Relaxed structures from a DFT study of the Si vacancy on Pd-terminated Fe2P-type Pd2Si(11-20)

They can include metastable forms and reference structures, such as a clean host or a free molecule. Learned potentials proposed many of the starting structures, and made any amorphous part.

A slab (Pd51Si26), relaxed in r2SCAN with the first 33 atoms held:
77
Lattice="10.5036 0 0 0 11.2088 0 0 0 24" pbc="T T F"
Pd 0 1.483 6.5
Pd 3.501 1.483 6.5
Pd 7.002 1.483 6.5
Pd 0 9.725 6.5
Pd 3.501 9.725 6.5
Pd 7.002 9.725 6.5
Si 1.751 0 7.356
Si 5.252 0 7.356
Si 8.753 0 7.356
Si 0 3.736 7.356
Si 3.501 3.736 7.356
Si 7.002 3.736 7.356
Si 0 7.472 7.356
Si 3.501 7.472 7.356
Si 7.002 7.472 7.356
Pd 1.751 5.604 8.045
Pd 5.252 5.604 8.045
Pd 8.753 5.604 8.045
Pd 1.751 2.206 8.63
Pd 5.252 2.206 8.63
Pd 8.753 2.206 8.63
Pd 1.751 9.003 8.63
Pd 5.252 9.003 8.63
Pd 8.753 9.003 8.63
Pd 0 0 9.069
Pd 3.501 0 9.069
Pd 7.002 0 9.069
Pd 0 4.121 9.736
Pd 3.501 4.121 9.736
Pd 7.002 4.121 9.736
Pd 0 7.088 9.736
Pd 3.501 7.088 9.736
Pd 7.002 7.088 9.736
Si 3.419 1.837 10.649
Si 6.952 1.899 10.605
Si 5.231 5.588 10.589
Si 8.775 5.578 10.603
Si 1.751 5.654 10.634
Si 3.611 9.34 10.589
Si 10.412 9.334 10.58
Si 7.033 9.367 10.632
Si 0.086 1.88 10.662
Pd 8.745 0.31 11.246
Pd 1.761 11.038 11.234
Pd 5.234 0.08 11.296
Pd 1.748 8.048 11.659
Pd 5.168 3.253 11.751
Pd 8.801 3.281 11.819
Pd 1.813 3.389 11.764
Pd 5.339 7.849 11.841
Pd 8.658 7.851 11.789
Pd 6.995 5.528 12.22
Pd 3.522 5.624 12.331
Pd 0.01 5.716 12.303
Pd 10.256 9.859 12.905
Pd 6.891 1.505 13.043
Pd 3.634 9.718 13
Pd 7.173 9.879 13.024
Pd 3.252 1.336 13.097
Pd 0.31 1.434 13.076
Si 8.806 0.326 13.778
Si 1.696 10.778 13.751
Si 5.221 0.072 13.916
Si 2.967 3.64 13.912
Si 6.935 3.787 13.931
Si 7.146 7.448 13.871
Si 3.765 7.486 13.942
Pd 0.59 3.989 14.271
Pd 8.509 5.484 14.519
Pd 5.496 5.773 14.517
Pd 1.622 8.405 14.473
Pd 9.233 8.147 14.619
Pd 8.817 2.555 14.652
Pd 5.008 2.684 14.665
Si 0.269 6.358 14.739
Pd 5.458 8.828 14.838
Pd 2.581 5.747 14.94

A slab (Pd51Si26), relaxed in r2SCAN with the first 33 atoms held:
77
Lattice="10.5036 0 0 0 11.2088 0 0 0 24" pbc="T T F"
Pd 0 1.483 6.5
Pd 3.501 1.483 6.5
Pd 7.002 1.483 6.5
Pd 0 9.725 6.5
Pd 3.501 9.725 6.5
Pd 7.002 9.725 6.5
Si 1.751 0 7.356
Si 5.252 0 7.356
Si 8.753 0 7.356
Si 0 3.736 7.356
Si 3.501 3.736 7.356
Si 7.002 3.736 7.356
Si 0 7.472 7.356
Si 3.501 7.472 7.356
Si 7.002 7.472 7.356
Pd 1.751 5.604 8.045
Pd 5.252 5.604 8.045
Pd 8.753 5.604 8.045
Pd 1.751 2.206 8.63
Pd 5.252 2.206 8.63
Pd 8.753 2.206 8.63
Pd 1.751 9.003 8.63
Pd 5.252 9.003 8.63
Pd 8.753 9.003 8.63
Pd 0 0 9.069
Pd 3.501 0 9.069
Pd 7.002 0 9.069
Pd 0 4.121 9.736
Pd 3.501 4.121 9.736
Pd 7.002 4.121 9.736
Pd 0 7.088 9.736
Pd 3.501 7.088 9.736
Pd 7.002 7.088 9.736
Si 3.419 1.864 10.562
Si 6.976 1.86 10.641
Si 5.235 5.601 10.584
Si 8.773 5.605 10.581
Si 10.395 9.344 10.633
Si 3.568 9.355 10.601
Si 7.086 9.386 10.649
Si 0.099 1.847 10.654
Si 1.746 5.648 10.659
Pd 8.722 0.243 11.221
Pd 5.347 0.032 11.309
Pd 1.687 11.076 11.255
Pd 8.785 3.242 11.667
Pd 1.753 8.035 11.676
Pd 5.268 3.239 11.757
Pd 1.771 3.392 11.821
Pd 8.675 7.838 11.771
Pd 5.286 7.893 11.8
Pd 6.984 5.551 12.227
Pd 3.542 5.584 12.323
Pd 10.498 5.67 12.322
Pd 3.384 1.358 12.85
Pd 10.205 9.905 12.912
Pd 3.559 9.799 13.006
Pd 7.228 9.867 12.988
Pd 0.007 1.479 13.057
Pd 7.131 1.567 13.178
Si 5.344 0.044 13.846
Si 7.143 7.488 13.83
Si 1.606 10.927 13.812
Si 6.549 3.831 13.924
Si 3.684 7.531 13.868
Si 2.932 3.558 14.01
Si 8.921 2.98 14.062
Pd 0.493 3.967 14.449
Pd 8.448 5.318 14.549
Pd 5.472 5.902 14.525
Pd 9.255 8.045 14.54
Pd 1.573 8.447 14.473
Pd 4.921 2.403 14.763
Si 0.263 6.333 14.762
Pd 5.425 8.845 14.764
Pd 2.554 5.742 14.886
Pd 1.933 1.646 15.12

A slab (Pd51Si26), relaxed in r2SCAN with the first 33 atoms held:
77
Lattice="10.5036 0 0 0 11.2088 0 0 0 24" pbc="T T F"
Pd 0 1.483 6.5
Pd 3.501 1.483 6.5
Pd 7.002 1.483 6.5
Pd 0 9.725 6.5
Pd 3.501 9.725 6.5
Pd 7.002 9.725 6.5
Si 1.751 0 7.356
Si 5.252 0 7.356
Si 8.753 0 7.356
Si 0 3.736 7.356
Si 3.501 3.736 7.356
Si 7.002 3.736 7.356
Si 0 7.472 7.356
Si 3.501 7.472 7.356
Si 7.002 7.472 7.356
Pd 1.751 5.604 8.045
Pd 5.252 5.604 8.045
Pd 8.753 5.604 8.045
Pd 1.751 2.206 8.63
Pd 5.252 2.206 8.63
Pd 8.753 2.206 8.63
Pd 1.751 9.003 8.63
Pd 5.252 9.003 8.63
Pd 8.753 9.003 8.63
Pd 0 0 9.069
Pd 3.501 0 9.069
Pd 7.002 0 9.069
Pd 0 4.121 9.736
Pd 3.501 4.121 9.736
Pd 7.002 4.121 9.736
Pd 0 7.088 9.736
Pd 3.501 7.088 9.736
Pd 7.002 7.088 9.736
Si 0.064 1.862 10.635
Si 3.436 1.863 10.635
Si 7.003 1.852 10.609
Si 1.751 5.606 10.592
Si 5.265 5.604 10.569
Si 8.74 5.604 10.569
Si 0.062 9.348 10.631
Si 3.439 9.348 10.631
Si 7.002 9.359 10.605
Pd 1.75 0.004 11.211
Pd 5.207 0.018 11.274
Pd 8.797 0.016 11.274
Pd 5.234 3.306 11.788
Pd 8.771 3.308 11.79
Pd 5.238 7.907 11.787
Pd 8.767 7.907 11.786
Pd 1.751 3.446 11.867
Pd 1.751 7.772 11.864
Pd 3.563 5.609 12.263
Pd 7.002 5.606 12.282
Pd 10.443 5.609 12.263
Pd 0.144 1.428 12.983
Pd 3.356 1.428 12.984
Pd 7.003 1.404 12.981
Pd 0.138 9.79 12.974
Pd 3.363 9.79 12.973
Pd 7.002 9.819 12.97
Si 5.139 0.007 13.824
Si 8.866 0.007 13.824
Si 3.53 3.799 13.846
Si 10.473 3.8 13.848
Si 3.532 7.422 13.848
Si 10.474 7.422 13.847
Si 7.004 3.815 13.948
Si 7.001 7.407 13.937
Pd 1.751 5.615 14.399
Pd 5.276 5.614 14.486
Pd 8.729 5.614 14.486
Pd 5.228 2.474 14.739
Pd 8.778 2.472 14.741
Pd 8.773 8.749 14.735
Pd 5.23 8.752 14.735
Pd 1.75 2.734 14.873
Pd 1.751 8.496 14.865

A slab (Pd51Si26), relaxed in r2SCAN with the first 33 atoms held:
77
Lattice="10.5036 0 0 0 11.2088 0 0 0 24" pbc="T T F"
Pd 0 1.483 6.5
Pd 3.501 1.483 6.5
Pd 7.002 1.483 6.5
Pd 0 9.725 6.5
Pd 3.501 9.725 6.5
Pd 7.002 9.725 6.5
Si 1.751 0 7.356
Si 5.252 0 7.356
Si 8.753 0 7.356
Si 0 3.736 7.356
Si 3.501 3.736 7.356
Si 7.002 3.736 7.356
Si 0 7.472 7.356
Si 3.501 7.472 7.356
Si 7.002 7.472 7.356
Pd 1.751 5.604 8.045
Pd 5.252 5.604 8.045
Pd 8.753 5.604 8.045
Pd 1.751 2.206 8.63
Pd 5.252 2.206 8.63
Pd 8.753 2.206 8.63
Pd 1.751 9.003 8.63
Pd 5.252 9.003 8.63
Pd 8.753 9.003 8.63
Pd 0 0 9.069
Pd 3.501 0 9.069
Pd 7.002 0 9.069
Pd 0 4.121 9.736
Pd 3.501 4.121 9.736
Pd 7.002 4.121 9.736
Pd 0 7.088 9.736
Pd 3.501 7.088 9.736
Pd 7.002 7.088 9.736
Si 5.225 5.555 10.542
Si 10.496 9.308 10.471
Si 3.384 1.825 10.63
Si 1.769 5.606 10.644
Si 8.759 5.611 10.616
Si 3.613 9.349 10.644
Si 7.199 1.864 10.677
Si 10.393 1.872 10.672
Si 6.92 9.354 10.651
Pd 1.799 10.967 11.241
Pd 5.262 0.143 11.3
Pd 8.703 11.116 11.287
Pd 5.286 3.039 11.622
Pd 1.726 3.285 11.699
Pd 5.238 7.801 11.826
Pd 8.814 3.421 11.95
Pd 2.01 7.816 11.881
Pd 8.523 7.854 11.85
Pd 6.914 5.515 12.201
Pd 3.584 5.413 12.336
Pd 0.013 5.778 12.289
Pd 10.491 9.525 12.76
Pd 0.023 1.312 13.008
Pd 3.118 1.357 13.105
Pd 3.712 9.798 13.117
Pd 6.857 9.808 13.124
Pd 7.277 1.44 13.203
Si 5.219 0.403 13.778
Si 7.085 3.745 13.844
Si 3.631 7.404 13.83
Si 1.685 10.811 13.796
Si 8.827 10.901 13.81
Si 2.805 3.592 13.915
Si 7.053 7.383 13.891
Pd 0.424 3.897 14.121
Pd 5.039 2.742 14.435
Pd 5.434 5.648 14.506
Pd 8.493 5.555 14.452
Si 0.183 6.487 14.659
Pd 9.051 8.334 14.675
Pd 1.635 8.434 14.665
Pd 2.427 5.704 14.874
Pd 5.319 8.493 14.968
Pd 0 10.683 15.378

A slab (Pd51Si26), relaxed in r2SCAN with the first 33 atoms held:
77
Lattice="10.5036 0 0 0 11.2088 0 0 0 24" pbc="T T F"
Pd 0 1.483 6.5
Pd 3.501 1.483 6.5
Pd 7.002 1.483 6.5
Pd 0 9.725 6.5
Pd 3.501 9.725 6.5
Pd 7.002 9.725 6.5
Si 1.751 0 7.356
Si 5.252 0 7.356
Si 8.753 0 7.356
Si 0 3.736 7.356
Si 3.501 3.736 7.356
Si 7.002 3.736 7.356
Si 0 7.472 7.356
Si 3.501 7.472 7.356
Si 7.002 7.472 7.356
Pd 1.751 5.604 8.045
Pd 5.252 5.604 8.045
Pd 8.753 5.604 8.045
Pd 1.751 2.206 8.63
Pd 5.252 2.206 8.63
Pd 8.753 2.206 8.63
Pd 1.751 9.003 8.63
Pd 5.252 9.003 8.63
Pd 8.753 9.003 8.63
Pd 0 0 9.069
Pd 3.501 0 9.069
Pd 7.002 0 9.069
Pd 0 4.121 9.736
Pd 3.501 4.121 9.736
Pd 7.002 4.121 9.736
Pd 0 7.088 9.736
Pd 3.501 7.088 9.736
Pd 7.002 7.088 9.736
Si 3.435 1.89 10.63
Si 7.094 1.854 10.637
Si 1.732 5.584 10.638
Si 5.263 5.568 10.573
Si 8.751 5.624 10.632
Si 0.025 9.329 10.568
Si 3.483 9.343 10.573
Si 6.946 9.341 10.569
Si 0.009 1.871 10.658
Pd 8.747 11.126 11.246
Pd 1.747 0.135 11.277
Pd 5.287 0.268 11.268
Pd 5.288 3.198 11.68
Pd 8.735 3.333 11.717
Pd 1.846 7.827 11.841
Pd 5.222 7.819 11.83
Pd 8.705 7.917 11.772
Pd 1.709 3.352 11.907
Pd 3.545 5.533 12.251
Pd 6.955 5.565 12.312
Pd 10.486 5.685 12.33
Pd 0.085 9.698 12.914
Pd 6.861 9.815 12.909
Pd 3.547 9.878 12.884
Pd 10.375 1.356 13.058
Pd 3.498 1.501 13.067
Pd 7.265 1.455 13.137
Si 8.781 10.97 13.777
Si 1.75 0.023 13.898
Si 5.306 0.211 13.895
Si 7.583 3.78 13.92
Si 3.539 7.533 13.858
Si 6.796 7.542 13.911
Si 3.314 3.84 13.973
Si 0.004 7.363 14.085
Pd 9.949 3.788 14.183
Pd 5.418 2.885 14.517
Pd 1.927 5.852 14.457
Pd 5.128 5.86 14.496
Pd 8.482 6.033 14.54
Pd 8.699 8.802 14.727
Pd 1.684 2.377 14.82
Pd 1.798 8.825 14.781
Pd 5.165 8.967 14.861

A slab (Pd51Si26), relaxed in r2SCAN with the first 33 atoms held:
77
Lattice="10.5036 0 0 0 11.2088 0 0 0 24" pbc="T T F"
Pd 0 1.483 6.5
Pd 3.501 1.483 6.5
Pd 7.002 1.483 6.5
Pd 0 9.725 6.5
Pd 3.501 9.725 6.5
Pd 7.002 9.725 6.5
Si 1.751 0 7.356
Si 5.252 0 7.356
Si 8.753 0 7.356
Si 0 3.736 7.356
Si 3.501 3.736 7.356
Si 7.002 3.736 7.356
Si 0 7.472 7.356
Si 3.501 7.472 7.356
Si 7.002 7.472 7.356
Pd 1.751 5.604 8.045
Pd 5.252 5.604 8.045
Pd 8.753 5.604 8.045
Pd 1.751 2.206 8.63
Pd 5.252 2.206 8.63
Pd 8.753 2.206 8.63
Pd 1.751 9.003 8.63
Pd 5.252 9.003 8.63
Pd 8.753 9.003 8.63
Pd 0 0 9.069
Pd 3.501 0 9.069
Pd 7.002 0 9.069
Pd 0 4.121 9.736
Pd 3.501 4.121 9.736
Pd 7.002 4.121 9.736
Pd 0 7.088 9.736
Pd 3.501 7.088 9.736
Pd 7.002 7.088 9.736
Si 5.247 5.584 10.529
Si 0.022 9.325 10.544
Si 3.476 1.878 10.608
Si 1.742 5.572 10.642
Si 8.763 5.627 10.635
Si 6.967 9.343 10.591
Si 3.457 9.351 10.591
Si 7.148 1.861 10.666
Si 10.433 1.899 10.662
Pd 1.732 0.164 11.269
Pd 5.312 0.219 11.282
Pd 8.722 11.145 11.261
Pd 5.34 3.212 11.716
Pd 1.75 3.324 11.846
Pd 5.192 7.896 11.8
Pd 8.723 7.876 11.796
Pd 8.69 3.464 11.884
Pd 1.846 7.782 11.874
Pd 3.584 5.527 12.248
Pd 6.898 5.657 12.236
Pd 0.009 5.6 12.333
Pd 0.077 9.698 12.846
Pd 3.506 9.875 12.927
Pd 3.498 1.485 13.018
Pd 10.304 1.469 13
Pd 6.927 9.79 12.96
Pd 7.232 1.455 13.168
Si 1.738 0.073 13.831
Si 7.143 3.834 13.808
Si 8.79 10.999 13.847
Si 5.292 0.142 13.9
Si 3.281 3.809 13.941
Si 3.592 7.505 13.859
Si 6.866 7.489 13.945
Si 0.029 7.284 14.008
Pd 8.505 5.826 14.401
Pd 2.001 5.847 14.453
Pd 5.216 5.757 14.493
Pd 5.263 2.718 14.646
Pd 8.793 8.701 14.737
Pd 1.645 2.332 14.784
Pd 1.75 8.745 14.765
Pd 5.199 8.909 14.849
Pd 0.04 11.007 15.383

A slab (Pd51Si26), relaxed in r2SCAN with the first 33 atoms held:
77
Lattice="10.5036 0 0 0 11.2088 0 0 0 24" pbc="T T F"
Pd 0 1.483 6.5
Pd 3.501 1.483 6.5
Pd 7.002 1.483 6.5
Pd 0 9.725 6.5
Pd 3.501 9.725 6.5
Pd 7.002 9.725 6.5
Si 1.751 0 7.356
Si 5.252 0 7.356
Si 8.753 0 7.356
Si 0 3.736 7.356
Si 3.501 3.736 7.356
Si 7.002 3.736 7.356
Si 0 7.472 7.356
Si 3.501 7.472 7.356
Si 7.002 7.472 7.356
Pd 1.751 5.604 8.045
Pd 5.252 5.604 8.045
Pd 8.753 5.604 8.045
Pd 1.751 2.206 8.63
Pd 5.252 2.206 8.63
Pd 8.753 2.206 8.63
Pd 1.751 9.003 8.63
Pd 5.252 9.003 8.63
Pd 8.753 9.003 8.63
Pd 0 0 9.069
Pd 3.501 0 9.069
Pd 7.002 0 9.069
Pd 0 4.121 9.736
Pd 3.501 4.121 9.736
Pd 7.002 4.121 9.736
Pd 0 7.088 9.736
Pd 3.501 7.088 9.736
Pd 7.002 7.088 9.736
Si 0 1.889 10.577
Si 3.452 1.863 10.634
Si 7.052 1.863 10.634
Si 1.737 5.594 10.639
Si 5.252 5.592 10.558
Si 8.766 5.594 10.639
Si 0 9.337 10.579
Si 3.492 9.343 10.585
Si 7.012 9.343 10.585
Pd 1.778 0.034 11.246
Pd 8.726 0.033 11.246
Pd 5.252 0.137 11.269
Pd 5.252 3.23 11.697
Pd 1.763 7.836 11.826
Pd 8.741 7.836 11.826
Pd 5.252 7.872 11.831
Pd 1.797 3.365 11.858
Pd 8.707 3.365 11.858
Pd 0 5.59 12.342
Pd 3.558 5.597 12.27
Pd 6.945 5.597 12.27
Pd -0.001 1.401 12.879
Pd 0 9.761 12.913
Pd 3.494 9.818 12.928
Pd 7.009 9.818 12.928
Pd 3.491 1.448 13.077
Pd 7.012 1.448 13.076
Si 1.711 0.02 13.9
Si 5.252 0.015 13.868
Si 8.792 0.019 13.9
Si 3.226 3.833 13.901
Si 7.278 3.833 13.901
Si 3.551 7.511 13.905
Si 6.952 7.511 13.906
Si 0 7.387 13.964
Pd 1.923 5.875 14.47
Pd 5.252 5.865 14.487
Pd 8.58 5.876 14.47
Pd 5.252 2.891 14.62
Pd 1.542 2.44 14.732
Pd 8.96 2.438 14.733
Pd 1.741 8.811 14.765
Pd 8.762 8.811 14.765
Pd 5.251 8.89 14.805

A slab (Pd51Si26), relaxed in r2SCAN with the first 33 atoms held:
77
Lattice="10.5036 0 0 0 11.2088 0 0 0 24" pbc="T T F"
Pd 0 1.483 6.5
Pd 3.501 1.483 6.5
Pd 7.002 1.483 6.5
Pd 0 9.725 6.5
Pd 3.501 9.725 6.5
Pd 7.002 9.725 6.5
Si 1.751 0 7.356
Si 5.252 0 7.356
Si 8.753 0 7.356
Si 0 3.736 7.356
Si 3.501 3.736 7.356
Si 7.002 3.736 7.356
Si 0 7.472 7.356
Si 3.501 7.472 7.356
Si 7.002 7.472 7.356
Pd 1.751 5.604 8.045
Pd 5.252 5.604 8.045
Pd 8.753 5.604 8.045
Pd 1.751 2.206 8.63
Pd 5.252 2.206 8.63
Pd 8.753 2.206 8.63
Pd 1.751 9.003 8.63
Pd 5.252 9.003 8.63
Pd 8.753 9.003 8.63
Pd 0 0 9.069
Pd 3.501 0 9.069
Pd 7.002 0 9.069
Pd 0 4.121 9.736
Pd 3.501 4.121 9.736
Pd 7.002 4.121 9.736
Pd 0 7.088 9.736
Pd 3.501 7.088 9.736
Pd 7.002 7.088 9.736
Si 0.089 1.869 10.627
Si 6.994 1.886 10.622
Si 5.225 5.592 10.574
Si 8.774 5.595 10.592
Si 1.759 5.657 10.64
Si 10.387 9.329 10.587
Si 3.611 9.35 10.607
Si 7.08 9.383 10.637
Si 3.368 1.827 10.656
Pd 8.735 0.284 11.236
Pd 1.733 11 11.225
Pd 5.243 0.138 11.321
Pd 5.2 3.193 11.742
Pd 1.755 8.05 11.652
Pd 8.829 3.27 11.783
Pd 1.805 3.412 11.79
Pd 8.638 7.801 11.802
Pd 5.307 7.891 11.803
Pd 6.96 5.531 12.216
Pd 3.549 5.608 12.328
Pd 0.019 5.701 12.308
Pd 10.174 9.833 12.866
Pd 0.241 1.464 12.994
Pd 3.593 9.766 13.028
Pd 7.177 9.888 12.964
Pd 3.17 1.317 13.074
Pd 7.032 1.568 13.099
Si 1.558 10.785 13.75
Si 7.136 7.444 13.832
Si 5.289 0.084 13.868
Si 2.939 3.608 13.949
Si 6.654 3.816 13.878
Si 3.72 7.519 13.927
Si 8.979 2.667 14.19
Pd 0.491 3.934 14.337
Pd 8.476 5.258 14.514
Pd 5.474 5.841 14.532
Pd 1.562 8.409 14.452
Pd 8.869 0.326 14.591
Pd 9.199 8.072 14.603
Pd 4.936 2.514 14.704
Si 0.228 6.332 14.73
Pd 5.473 8.833 14.794
Pd 2.518 5.741 14.881

A slab (Pd51Si26), relaxed in r2SCAN with the first 33 atoms held:
77
Lattice="10.5036 0 0 0 11.2088 0 0 0 24" pbc="T T F"
Pd 0 1.483 6.5
Pd 3.501 1.483 6.5
Pd 7.002 1.483 6.5
Pd 0 9.725 6.5
Pd 3.501 9.725 6.5
Pd 7.002 9.725 6.5
Si 1.751 0 7.356
Si 5.252 0 7.356
Si 8.753 0 7.356
Si 0 3.736 7.356
Si 3.501 3.736 7.356
Si 7.002 3.736 7.356
Si 0 7.472 7.356
Si 3.501 7.472 7.356
Si 7.002 7.472 7.356
Pd 1.751 5.604 8.045
Pd 5.252 5.604 8.045
Pd 8.753 5.604 8.045
Pd 1.751 2.206 8.63
Pd 5.252 2.206 8.63
Pd 8.753 2.206 8.63
Pd 1.751 9.003 8.63
Pd 5.252 9.003 8.63
Pd 8.753 9.003 8.63
Pd 0 0 9.069
Pd 3.501 0 9.069
Pd 7.002 0 9.069
Pd 0 4.121 9.736
Pd 3.501 4.121 9.736
Pd 7.002 4.121 9.736
Pd 0 7.088 9.736
Pd 3.501 7.088 9.736
Pd 7.002 7.088 9.736
Si 3.473 1.842 10.632
Si 0.092 1.875 10.58
Si 6.891 1.869 10.59
Si 1.728 5.631 10.604
Si 5.273 5.62 10.59
Si 8.752 5.554 10.634
Si 3.552 9.31 10.604
Si 7.086 9.372 10.649
Si 10.417 9.329 10.663
Pd 8.743 0.172 11.234
Pd 1.758 10.899 11.246
Pd 5.27 11.131 11.296
Pd 8.755 3.158 11.657
Pd 1.846 3.357 11.788
Pd 5.165 3.361 11.842
Pd 8.691 7.818 11.765
Pd 1.702 7.929 11.819
Pd 5.337 7.955 11.751
Pd 3.508 5.681 12.221
Pd 10.492 5.491 12.303
Pd 6.982 5.584 12.332
Pd 0.248 1.351 12.906
Pd 3.33 1.33 13.025
Pd 6.869 1.492 13.003
Pd 3.612 9.704 13.042
Pd 10.193 9.776 13.076
Pd 7.252 9.874 13.095
Si 8.807 0.433 13.75
Si 1.698 10.882 13.776
Si 6.737 3.724 13.944
Si 3.357 3.762 13.871
Si 3.569 7.423 13.931
Si 7.537 7.57 13.913
Si 5.282 11.136 13.916
Pd 9.915 7.222 14.272
Pd 8.883 2.808 14.47
Pd 5.007 5.437 14.518
Pd 1.995 5.728 14.52
Pd 1.269 3.067 14.618
Si 10.234 4.856 14.741
Pd 5.496 8.526 14.663
Pd 1.687 8.656 14.654
Pd 5.044 2.383 14.84
Pd 7.922 5.463 14.941

A slab (Pd51Si26), relaxed in r2SCAN with the first 33 atoms held:
77
Lattice="10.5036 0 0 0 11.2088 0 0 0 24" pbc="T T F"
Pd 0 1.483 6.5
Pd 3.501 1.483 6.5
Pd 7.002 1.483 6.5
Pd 0 9.725 6.5
Pd 3.501 9.725 6.5
Pd 7.002 9.725 6.5
Si 1.751 0 7.356
Si 5.252 0 7.356
Si 8.753 0 7.356
Si 0 3.736 7.356
Si 3.501 3.736 7.356
Si 7.002 3.736 7.356
Si 0 7.472 7.356
Si 3.501 7.472 7.356
Si 7.002 7.472 7.356
Pd 1.751 5.604 8.045
Pd 5.252 5.604 8.045
Pd 8.753 5.604 8.045
Pd 1.751 2.206 8.63
Pd 5.252 2.206 8.63
Pd 8.753 2.206 8.63
Pd 1.751 9.003 8.63
Pd 5.252 9.003 8.63
Pd 8.753 9.003 8.63
Pd 0 0 9.069
Pd 3.501 0 9.069
Pd 7.002 0 9.069
Pd 0 4.121 9.736
Pd 3.501 4.121 9.736
Pd 7.002 4.121 9.736
Pd 0 7.088 9.736
Pd 3.501 7.088 9.736
Pd 7.002 7.088 9.736
Si 6.899 1.844 10.646
Si 0.041 1.878 10.644
Si 1.754 5.575 10.61
Si 8.738 5.575 10.556
Si 5.251 5.654 10.587
Si 3.396 9.335 10.599
Si 7.082 9.35 10.594
Si 0.075 9.351 10.6
Si 3.551 1.854 10.656
Pd 1.79 0.172 11.292
Pd 8.723 0.248 11.288
Pd 5.242 11.062 11.257
Pd 5.252 7.978 11.724
Pd 8.7 3.215 11.754
Pd 1.815 3.295 11.772
Pd 5.262 3.431 11.791
Pd 8.807 7.846 11.806
Pd 1.669 7.75 11.894
Pd 10.431 5.508 12.248
Pd 3.515 5.614 12.33
Pd 7.027 5.635 12.272
Pd 3.339 9.716 12.945
Pd 10.498 9.872 12.892
Pd 7.141 9.81 12.967
Pd 6.724 1.445 13.106
Pd 0.086 1.528 13.065
Pd 3.738 1.478 13.071
Si 10.352 7.401 13.83
Si 5.173 10.919 13.794
Si 8.78 0.181 13.866
Si 3.956 3.78 13.88
Si 6.815 3.812 13.922
Si 3.45 7.396 13.949
Si 7.16 7.453 13.934
Si 10.458 3.839 13.967
Pd 1.584 5.761 14.425
Pd 1.815 0.099 14.464
Pd 8.717 5.59 14.502
Pd 5.34 5.706 14.492
Pd 1.956 2.854 14.649
Pd 8.649 2.56 14.711
Pd 5.274 8.662 14.678
Pd 1.616 8.603 14.77
Pd 8.844 8.852 14.852

A slab (Pd51Si26), relaxed in r2SCAN with the first 33 atoms held:
77
Lattice="10.5036 0 0 0 11.2088 0 0 0 24" pbc="T T F"
Pd 0 1.483 6.5
Pd 3.501 1.483 6.5
Pd 7.002 1.483 6.5
Pd 0 9.725 6.5
Pd 3.501 9.725 6.5
Pd 7.002 9.725 6.5
Si 1.751 0 7.356
Si 5.252 0 7.356
Si 8.753 0 7.356
Si 0 3.736 7.356
Si 3.501 3.736 7.356
Si 7.002 3.736 7.356
Si 0 7.472 7.356
Si 3.501 7.472 7.356
Si 7.002 7.472 7.356
Pd 1.751 5.604 8.045
Pd 5.252 5.604 8.045
Pd 8.753 5.604 8.045
Pd 1.751 2.206 8.63
Pd 5.252 2.206 8.63
Pd 8.753 2.206 8.63
Pd 1.751 9.003 8.63
Pd 5.252 9.003 8.63
Pd 8.753 9.003 8.63
Pd 0 0 9.069
Pd 3.501 0 9.069
Pd 7.002 0 9.069
Pd 0 4.121 9.736
Pd 3.501 4.121 9.736
Pd 7.002 4.121 9.736
Pd 0 7.088 9.736
Pd 3.501 7.088 9.736
Pd 7.002 7.088 9.736
Si 0.02 9.321 10.505
Si 3.455 1.873 10.642
Si 5.245 5.592 10.567
Si 8.76 5.652 10.571
Si 3.414 9.355 10.59
Si 6.959 9.386 10.639
Si 7.074 1.838 10.672
Si 10.485 1.872 10.666
Si 1.75 5.58 10.668
Pd 1.722 0.212 11.198
Pd 8.739 0.023 11.294
Pd 5.323 0.198 11.345
Pd 8.746 3.33 11.718
Pd 8.705 8.02 11.697
Pd 5.323 3.18 11.76
Pd 1.727 3.358 11.802
Pd 1.882 7.746 11.848
Pd 5.212 7.943 11.766
Pd 6.989 5.655 12.226
Pd 3.608 5.475 12.335
Pd 10.436 5.692 12.307
Pd 0.248 9.773 12.74
Pd 3.402 9.877 12.902
Pd 3.28 1.433 13.039
Pd 10.365 1.536 13.127
Pd 7.018 9.867 13.079
Pd 7.246 1.5 13.325
Si 3.581 7.531 13.715
Si 9.045 10.866 13.826
Si 5.163 0.155 13.861
Si 6.673 3.916 13.887
Si 7.063 7.542 13.93
Si 2.888 3.607 13.993
Si 8.953 3.154 14.139
Pd 0.535 4.095 14.449
Pd 1.558 0.015 14.532
Pd 8.507 5.567 14.532
Pd 5.438 5.893 14.531
Pd 9.154 8.405 14.497
Pd 1.604 8.441 14.643
Pd 4.978 2.608 14.704
Si 0.238 6.532 14.669
Pd 5.182 8.838 14.756
Pd 2.593 5.786 14.927
